Crystal	Symmetry	Method	Magnetization M [μB per atom]
ScCo6InN2	P4/mmm	r2SCAN meta-GGA	0.68